Calculated properties

the gas-phase reaction Si(CH3)3(NHSi(CH3)3) + cyclo[OSiH2OSiH2] → Si(CH3)3(NHSiH2OSiH2OSi(CH3)3), second reactant: a molecular model of a siloxane ring of two Si; surface modeled: silica / PBE0-D3(BJ)//ωB97X-D3(BJ) (remark: not checked against measurements) / reaction enthalpy at 298 K: -162.1 kJ/mol
the gas-phase reaction VOCl3 + HF → VOFCl2 + HCl / r2SCAN-D4//PBE0-D3(BJ) (remark: not checked against measurements) / reaction enthalpy at 298 K: -14.2 kJ/mol